Calculated properties

crystal; space group; theory; result
RaAl(BO3)F2; P-62c; r²SCAN; "mean Bader basin volume V_Bader of Ra 26.0 Å3; mean Bader basin volume V_Bader of Al 3.3 Å3; mean Bader basin volume V_Bader of B 1.5 Å3; mean Bader basin volume V_Bader of O 14.7 Å3; mean Bader basin volume V_Bader of F 13.7 Å3"
Sc7Ru3; C2/m; r²SCAN; "mean Bader basin volume V_Bader of Sc 12.8 Å3; mean Bader basin volume V_Bader of Ru 33.2 Å3"
YMgInAl; Pmmm; r²SCAN; "mean Bader basin volume V_Bader of Y 17.5 Å3; mean Bader basin volume V_Bader of Mg 8.1 Å3; mean Bader basin volume V_Bader of In 34.1 Å3; mean Bader basin volume V_Bader of Al 29.7 Å3"
C15H9N3O2; #2; r²SCAN+rVV10; "mean Bader basin volume V_Bader of C 9.2 Å3; mean Bader basin volume V_Bader of H 6.0 Å3; mean Bader basin volume V_Bader of O 17.2 Å3; mean Bader basin volume V_Bader of N 13.3 Å3"
TiTa6W5; #71; r²SCAN; "mean Bader basin volume V_Bader of Ti 10.6 Å3; mean Bader basin volume V_Bader of Ta 15.6 Å3; mean Bader basin volume V_Bader of W 19.7 Å3"
La7BiBr12; R-3m; r²SCAN+rVV10; "mean Bader basin volume V_Bader of La 24.0 Å3; mean Bader basin volume V_Bader of Bi 48.3 Å3; mean Bader basin volume V_Bader of Br 32.2 Å3"
RbK3In2I6; #12; r²SCAN+rVV10; "mean Bader basin volume V_Bader of Rb 29.6 Å3; mean Bader basin volume V_Bader of K 22.9 Å3; mean Bader basin volume V_Bader of In 33.8 Å3; mean Bader basin volume V_Bader of I 59.1 Å3"
SrPd5As2; #71; r²SCAN; "mean Bader basin volume V_Bader of Sr 18.2 Å3; mean Bader basin volume V_Bader of Pd 18.5 Å3; mean Bader basin volume V_Bader of As 17.1 Å3"